First-principles data

| formula | case | functional | remark | reaction enthalpy at 298 K [eV] |
|---|---|---|---|---|
| reaction MoO2Br2(g) + 3 SiH4(g) → Mo(s) + SiBr2(g) + 2 SiH3OH(g) + 2 H2(g) | - | CCSD(T) with measured sublimation enthalpies | - | -1.95 |
| reaction IrCp(CO)2(g) + 5 O2(g) → Ir(s) + 5 CO2(g) + 2 CO(g) + 5/2 H2(g) | - | ωB97M-V with measured sublimation enthalpies | this method missed its lab check | -20.49 |
| reaction WOF4(g) + 5/3 Si3H8(g) → WSi2(s) + 2 SiF2(g) + SiO(g) + 20/3 H2(g) | - | ωB97M(2) with measured sublimation enthalpies and rev-vdW-DF2's formation energy of the solid | the same calculation in ωB97M-V missed its lab check | -1.02 |
| the reaction Ru(EtCp)2(g) + 14 HCOOH(g) → Ru(s) + 28 CO(g) + 23 H2(g) | - | CCSD(T) with measured sublimation enthalpies | - | 21.12 |
| reaction TiCl4(g) + 5/2 SiH4(g) → TiSi2(s) + 1/2 SiCl2(g) + 7/2 H2(g) + 3 HCl(g) | - | CCSD(T) with measured sublimation enthalpies and rev-vdW-DF2's formation energy of the solid | - | 1.93 |
| reaction TiF4(g) + 5/2 [AlI3]2(g) + 7/2 H2(g) → TiAl(s) + 4 AlFI2(g) + 7 HI(g) | - | ωB97M-V with measured sublimation enthalpies and rev-vdW-DF2's formation energy of the solid | this method missed its lab check | 8.17 |
| reaction TaCp(CO)4(g) + 3/2 [AlCl3]2(g) + 5 H2(g) → Al3Ta(s) + CpH(g) + 4 CO(g) + 9 HCl(g) | - | ωB97M(2) with measured sublimation enthalpies and rev-vdW-DF2's formation energy of the solid | the same calculation in ωB97M-V missed its lab check | 13.06 |
| reaction RhH(PF3)4(g) → Rh(s) + 4 PF3(g) + 1/2 H2(g) | - | ωB97M-V with measured sublimation enthalpies | this method missed its lab check | 1.48 |
| the reaction Co(iPr-dad)2(g) + 1/2 Si2H6(g) → CoSi(s) + 2 CH3CH(CH3)NCCHNC(CH3)CH3(g) + 7/2 H2(g) | iPr-dad: 1,4-diisopropyl-1,4-diazabutadiene | ωB97M-V with measured sublimation enthalpies and rev-vdW-DF2's formation energy of the solid | this method missed its lab check | 2.08 |
| reaction Sc(Me-amd)Cp2(g) + 5/2 [AlCl3]2(g) + 7 H2(g) → Al3Sc(s) + Al(Me-amd)Cl2(g) + AlCp(g) + CpH(g) + 13 HCl(g) | Me-amd: N,N'-dimethylacetamidinate | ωB97M-V with measured sublimation enthalpies and rev-vdW-DF2's formation energy of the solid | this method missed its lab check | 18.13 |
| reaction NbI<sub>5</sub>(g) + 13/2 Si<sub>2</sub>H<sub>6</sub>(g) → NbSi<sub>2</sub>(s) + 5/4 SiI<sub>4</sub>(g) + 39/4 SiH<sub>4</sub>(g), per NbI<sub>5</sub> consumed | - | ωB97M(2) with measured sublimation enthalpies and rev-vdW-DF2's formation energy of the solid | the same calculation in ωB97M-V missed its lab check | -3.95 |
| reaction TaBr5(g) + 2 SiCl4(g) + 13/2 H2(g) → TaSi2(s) + 5 HBr(g) + 8 HCl(g) | - | ωB97M(2) with measured sublimation enthalpies and rev-vdW-DF2's formation energy of the solid | the same calculation in ωB97M-V missed its lab check | 8.27 |
| reaction 3 Ir(C2H4)2Cp(g) + 10 SiH3Cl(g) → Ir3Si5(s) + 3 CpH(g) + 5 SiCl2(g) + 6 C2H4(g) + 27/2 H2(g) | - | ωB97M(2) with measured sublimation enthalpies and rev-vdW-DF2's formation energy of the solid | the same calculation in ωB97M-V missed its lab check | 4.20 |
| reaction 3 MoCl4(g) + SiHCl3(g) + 7 H2(g) → Mo3Si(s) + 15 HCl(g) | - | ωB97M(2) with measured sublimation enthalpies and rev-vdW-DF2's formation energy of the solid | the same calculation in ωB97M-V missed its lab check | -0.12 |
| the reaction Ni(CH2CHCH2)Cp(g) + AlI3(g) → NiAl(s) + 8/5 CpH(g) + 13/10 I2(g) + 2/5 HI(g) | - | ωB97M-V with measured sublimation enthalpies and rev-vdW-DF2's formation energy of the solid | this method missed its lab check | 0.83 |
| reaction Ti(N(CH3)2)3Cp(g) + 2 [AlCl3]2(g) + 13/2 H2(g) → Al3Ti(s) + AlHCl2(g) + 3 CH3NCH2(g) + 5/2 C2H4(g) + 10 HCl(g) | - | ωB97M-V with measured sublimation enthalpies and rev-vdW-DF2's formation energy of the solid | this method missed its lab check | 16.67 |
| reaction NiCp(NO)(g) + 6 SiH2Cl2(g) → NiSi2(s) + CpH(g) + 4 SiHCl3(g) + 7/2 H2(g) + NO(g) | - | ωB97M(2) with measured sublimation enthalpies and rev-vdW-DF2's formation energy of the solid | the same calculation in ωB97M-V missed its lab check | -0.31 |
| the reaction Mo((CH3)3CN)2(N(CH3)2)2(g) + 4 Si2Cl6(g) → MoSi2(s) + 6 SiCl4(g) + 2 CH3C(CH2)CH3(g) + 4 HCN(g) + 5 H2(g) | - | ωB97M(2) with measured sublimation enthalpies and rev-vdW-DF2's formation energy of the solid | the same calculation in ωB97M-V missed its lab check | 4.17 |
| reaction Ru(EtCp)2(g) + 3/2 SiH3Cl(g) → RuSi(s) + 2 cyclo[C(CHCH3)CHCHCHCH](g) + 1/2 SiHCl3(g) + 3 H2(g) | - | CCSD(T) with measured sublimation enthalpies and rev-vdW-DF2's formation energy of the solid | - | 1.22 |
| the reaction Pt(CH3)2(cod)(g) + 1/2 Si2Cl6(g) → PtSi(s) + CH2CHCCH(g) + 1/2 C2H4(g) + 3/2 C2H2(g) + 2 CH3(g) + 3 HCl(g) | cod: 1,5-cyclooctadiene | CCSD(T) with measured sublimation enthalpies and rev-vdW-DF2's formation energy of the solid | - | 9.22 |
| reaction Rh(acac)(CO)2(g) + AlI3(g) + 1/2 H2(g) → RhAl(s) + CH3CCC(CH3)O(g) + 2 CO(g) + 3/2 I2(g) + H2O(g) | acac: acetylacetonate | ωB97M(2) with measured sublimation enthalpies and rev-vdW-DF2's formation energy of the solid | the same calculation in ωB97M-V missed its lab check | 3.48 |
| reaction Co(iPr-amd)2(g) + Si2H6(g) → CoSi2(s) + 2 CH3CCH(g) + 4 CH3CN(g) + C2H4(g) + 8 H2(g) | iPr-amd: N,N'-diisopropylacetamidinate | ωB97M(2) with measured sublimation enthalpies and rev-vdW-DF2's formation energy of the solid | the same calculation in ωB97M-V missed its lab check | 7.20 |
| reaction Rh(C2H4)2Cp(g) + SiHCl3(g) + 3/2 H2(g) → RhSi(s) + CpH(g) + 2 C2H4(g) + 3 HCl(g) | - | CCSD(T) with measured sublimation enthalpies and rev-vdW-DF2's formation energy of the solid | - | 0.71 |
| reaction Ni(CH2CHCH2)Cp(g) + SiH2Cl2(g) → NiSi(s) + 8/5 CpH(g) + 1/5 H2(g) + 2 HCl(g) | - | ωB97M(2) with measured sublimation enthalpies and rev-vdW-DF2's formation energy of the solid | the same calculation in ωB97M-V missed its lab check | 1.46 |